Computed values

crystal, system, functional, remark, result
V_O near the a-HfO2/a-InGaZn4O7 interface, "mixed Ga/Zn coordination (2 Ga, 1 Zn), 6.7 Å inside a-InGaZn4O7 from interface 1, E_F at the top of the a-InGaZn4O7 valence band, μ set by molecular O2", HSE06, one site in one model; not converged with the cell's size; a lower structure may be missing; not checked against measurements, formation energy (charge +2) -2.32 eV
"(La, Y)-codoped ZrO2 in the antipolar Pbca structure (3.12% and 3.12% cation substitution, respectively, with compensating vacancies at 1.56% of O sites)", "fully relaxed Zr30LaYO63 supercell, one special quasi-random structure", r2SCAN, not checked against measurements, energy relative to the polar Pca21 phase -8.7 meV per formula unit
gaseous Al(OH)2, name: dihydroxoaluminium, ωB97M-V//ωB97X-D3(BJ), not checked against measurements; a structure keeps a stray imaginary mode, adiabatic ionization energy 7.15 eV
CCHCHCHCHC* + O* → CCHCHCCHC* + OH* on Ru(0001), -, r2SCAN+rVV10//rev-vdW-DF2, not checked against measurements, reaction energy (each species adsorbed separately) 0.51 eV
CCCH2CHO(a) → CH2CHO(a) + C2(a) on the tungsten (110) surface, -, harmonic transition-state theory on RPBE//rev-vdW-DF2, -, "log10 of the forward rate constant in s⁻¹ (200 °C) 7.3; log10 of the forward rate constant in s⁻¹ (300 °C) 8.3; log10 of the forward rate constant in s⁻¹ (400 °C) 9.0; log10 of the backward rate constant in s⁻¹ (300 °C, per site at unit coverages) 3.9"
"a-InGaZnO4 (low density, 5.24 g/cc)", "In atom (with a share of the trapped electrons; neighbours O at 2.07, 2.13 and 2.21 Å; nearest metal In at 2.84 Å; 1.78 Å from the defect) at an O vacancy holding one H (charge -1; as H on metal; the missing O was bonded to 2 In and 1 Zn; nearest metals In at 1.6 Å, In at 1.8 Å, Zn at 2.2 Å, Zn at 2.6 Å and In at 3.4 Å)", r2SCAN, "a learned potential made the glass; metals trap two of the electrons, and in HSE06 such forms are almost never as stable as charge +1", gain of s electrons in the atom's sphere (relative to the same atom without the defect) 0.13
wurtzite AlN co-doped with Mg (25% of cation sites) and W (8.33% of cation sites), "fully relaxed Al32Mg12W4N48 supercell, one special quasi-random structure", r2SCAN+rVV10, -, mean Bader charge of Al 2.49 e; mean Bader charge of W 2.48 e; mean Bader charge of Mg 1.70 e; mean Bader charge of N -2.29 e
the reaction CH3CH(C)CH3* → CH3C(C)CH3* + H* on Al/Ni-terminated NiAl(110), -, rev-vdW-DF2, not checked against measurements, reaction energy (each species adsorbed separately) 0.14 eV
one adsorbed Cu atom on an Co(10-10) substrate, -, RPBE, -, distance to the nearest Co atom (at the easiest hop's saddle) 2.28 Å; height above the clean surface's outermost atom (at the easiest hop's saddle) 1.50 Å; Bader charge (at the easiest hop's saddle) -0.02 e; magnitude of its Hirshfeld spin moment (at the easiest hop's saddle) 0.07 μB
gas-phase ion-pair formation e⁻ + Hf(NMe2)(OH)3 → Hf(NMe2)(OH)2⁺ + OH⁻ + e⁻, -, ωB97M-V//ωB97X-D3(BJ), not checked against measurements, thermochemical threshold energy at 0 K 9.89 eV
the gas-phase ion-pair formation e⁻ + Be(OH)2 → Be(OH)⁺ + OH⁻ + e⁻, -, r2SCAN-D4//ωB97X-D3(BJ), not checked against measurements, thermochemical threshold energy at 0 K 12.38 eV
amorphous In-Ga-Zn oxide (In:Ga:Zn = 5:1:6), "Zn atom (with a share of the trapped electrons; neighbours O at 1.97, 2.04 and 2.05 Å; nearest metal In at 2.73 Å; 5.01 Å from the defect) at interstitial H (charge -1; as a hydroxyl; nearest metals Zn at 2.3 Å, In at 2.6 Å, In at 2.8 Å, Zn at 2.9 Å and In at 2.9 Å)", r2SCAN, "such values missed their lab check; a learned potential made the glass; it may ionize in a larger cell; metals trap two of the electrons, and in HSE06 such forms are almost never as stable as charge +1; the sign means little, as η is near 1", quadrupole coupling C_Q of ⁶⁷Zn -10.1 MHz; field-gradient asymmetry η 0.84
gaseous IrCl3(OH)⁻, "triplet, anion of: trichloro(hydroxo)iridium", ωB97X-D3(BJ), -, highest Hirshfeld spin population on one Cl atom 0.12; Hirshfeld spin population on the hydroxo ligand 0.19
gas-phase ion-pair dissociation e⁻ + HfF(NH3) → Hf(NH3)⁺ + F⁻ + e⁻, -, B2GP-PLYP-D3(BJ)//ωB97X-D3(BJ), not checked against measurements; spin-contaminated, thermochemical threshold energy at 0 K 9.15 eV
Si(110) with H termination away from the reaction site, "reaction GeCl2(g) → GeCl2* (addition to dangling bonds; the Ge atom bridges the two sites) at two bonded surface atoms (bare Ge and bare Ge), surface supercell of 1.25 nm²", HSE06-D3(BJ)//r2SCAN+rVV10, not checked against measurements, reaction energy (from the separated reactants to the product) -1.15 eV
amorphous InGaZnO_x (In/Ga/Zn molar ratio 5/1/3), "O atom (neighbours In at 2.10 Å (which has 5 O), In at 2.12 Å (6 O), Zn at 2.13 Å (5 O), In at 2.14 Å (6 O)), quenched structure 4, no defects, broadening of 1 eV, energy axis shifted so the ZnO peak matches experiment", r2SCAN with half a core hole, such values missed their lab check; a learned potential made the glass, onset of the O K-edge absorption (where the cross-section reaches 0.25 Mb) 531.39 eV; centroid of the O K-edge absorption (over 528 to 548 eV) 538.43 eV; peak energy of the O K-edge absorption (1st of 2 peaks) 534.0 eV; peak energy of the O K-edge absorption (2nd of 2 peaks) 539.9 eV
V_O near the a-HfO2/a-InGaZnO4 interface, "3.1 Å from interface 1 in a-HfO2, coordinated by 3 Hf, E_F at the a-InGaZnO4 VBM, chemical potential referenced to O2 molecules", r2SCAN, one site in one model; a nearby site is lower; a lower state of another sort isn't counted; a lower structure may be missing; not checked against measurements, formation energy (charge +2) 0.61 eV
wurtzite GaN with Sc on 8.33% of the cation sites, "(0001) film at +2% biaxial strain, one quasi-random Ga44Sc4N48 cell", r2SCAN+rVV10, this method missed its lab check, optical permittivity perpendicular to c 5.65; optical permittivity along c 5.69
C15 CaPt2, r2SCAN-relaxed structure, r2SCAN, -, product ρλ of resistivity and mean free path (constant mean free path) 11.1 ×10⁻¹⁶ Ω m²
gas-phase dissociation NCl2Br⁻ (much stretched) → NClBr + Cl⁻, -, ωB97M-V//ωB97X-D3(BJ), not checked against measurements, dissociation energy at 0 K 0.47 eV
transition state of the gas-phase addition Mo((CH3)3CN)2(N(CH3)2)2 + NH3 → Mo((CH3)3CNH)((CH3)3CN)(N(CH3)2)2(NH2), on the singlet potential energy surface, ωB97X-D3(BJ), -, magnitude of the imaginary frequency 1410 cm-1; Mo-H distance (additional bond between the two reactants) 2.18 Å; Mo-H Mayer bond order (additional bond between the two reactants) 0.14; total Hirshfeld charge on the first reactant's atoms 0.14 e
AlH(EtCp) adsorbed on Al-terminated RuAl(100), -, optB88-vdW//rev-vdW-DF2, the same calculation in rev-vdW-DF2 missed its lab check, "formation energy (against Al(s), CH4(g) and H2(g)) 5.86 eV"
amorphous InGaZnO_x (In/Ga/Zn molar ratio 1/1/2), "In atom (bonded to 5 O; 2.87 Å from the defect) at interstitial H (charge -1; as H on metal; nearest metals Zn at 1.7 Å, Zn at 1.7 Å, Zn at 2.7 Å, In at 2.9 Å and Zn at 3.0 Å)", r2SCAN, "not checked against measurements; a learned potential made the glass; usually not the lowest form at this charge; without the cell's charged background, about 0.2 eV higher per unit of positive charge; with the core hole its sign may differ", initial-state In 1s binding-energy shift (relative to its element's mean in the defect-free film) -0.16 eV; initial-state In 1s binding-energy shift (relative to the same atom without the defect) 0.08 eV
α-alumina, "C_O–V_O center, charge +1, spin 1/2, about C1 symmetry, nucleus: O with 4 Al at 1.87 to 1.98 Å, 2.82 Å from the atom with the most spin", HSE06, -, net p spin on the atom (in its PAW sphere) 0.012 electrons
polar orthorhombic (Pca21) ZrO2 with Ti on 6.25% of the cation sites, "(111) film at -3% biaxial strain, one quasi-random Zr30Ti2O64 cell, single domain, axis 1 the long one and 3 along the polarization as counted from fluorite", PBEsol, not checked against measurements, elastic constant C11 423 GPa; elastic constant C22 384 GPa; elastic constant C33 345 GPa; elastic constant C23 126 GPa; elastic constant C13 135 GPa; elastic constant C12 183 GPa
complex formed between TiCl4 and SiCl3 prior to the gas-phase abstraction yielding TiCl3 and SiCl4, doublet state, PW6B95-D3(BJ)//ωB97X-D3(BJ), not checked against measurements, enthalpy at 298 K relative to the separated reactants -23.7 kJ/mol
gas-phase reaction NbCl5(NH2Me) → NbCl5 + MeNH2, -, a collision-limit estimate on r2SCAN-D4//PBE0-D3(BJ), not checked against measurements, log10 of an upper bound on the high-pressure rate constant in s⁻¹ (200 °C) 5.4; log10 of an upper bound on the high-pressure rate constant in s⁻¹ (300 °C) 7.6; log10 of an upper bound on the high-pressure rate constant in s⁻¹ (400 °C) 9.1
"Ge(SiH3)(OH)2-H + OH⁻ (aqueous Ge-H cleavage, SiGe cluster model)", "explicit solvation by 3 further H2O, 1 mol dm⁻³ etchant, by an associative mechanism", r2SCAN-D4/SMD//B3LYP-D4, this method missed its lab check; the change with temperature is unreliable; ωB97M-V's barriers for Ge and SiGe are far above those from measured etch rates, "log10 of the Eyring rate per bond in s⁻¹ (80 °C, 1 mol/L of etchant) 0.1"
tetragonal (P42/nmc) Hf0.5Zr0.5O2 with In on 3.12% of the cation sites and Ta on 3.12% of the cation sites, "stress-free, one quasi-random Hf15Zr15InTaO64 cell", r2SCAN+rVV10, -, volume per cation site 33.34 Å³
amorphous SiO2 with 4.1 OH groups/nm², "C atom (in C6H16HfN2; bonded to 3 H and N; one of 2 alike) of the adsorbed product of the step O-H* + O-Hf(NEtMe)3* → (O)2Hf(NEtMe)2* + HNEtMe (earlier: Hf(NEtMe)4 binds at O-H and loses NEtMe as HNEtMe), adsorbate coverage of 0.69 per nm²", HSE06 ΔSCF on r2SCAN+rVV10 geometries, "its lab check passed, but had no case like this; one small patch, and a learned potential made the glass; the surface is metastable, as it has a lower form; the product may have lower forms", "core-level C 1s binding energy (from the vacuum level of the adsorbate-free surface, calibrated to one measured line) 290.97 eV"
clean Si-Co-Si trilayer-terminated CoSi2(111), "surface Co atom (bonded to H and 7 Si, and to Al of the adsorbate; 0.4 Å below the adsorbate-free surface's top heavy atom) beside reacted AlHMe2 (split into CH3Al (on Co and Si), H (on Co and Si) and CH3 (on Si)), adsorbate coverage of 0.91 per nm²", RPBE ΔSCF on r2SCAN+rVV10 geometries, "its lab check passed, but had no case like this; other products may be lower", core-level Co 2p3/2 binding-energy shift (relative to the substrate's own line) -0.04 eV
gas-phase ion-pair dissociation e⁻ + SiFCl3 → SiCl3⁺ + F⁻ + e⁻, -, r2SCAN-D4//ωB97X-D3(BJ), not checked against measurements, thermochemical threshold energy at 0 K 11.12 eV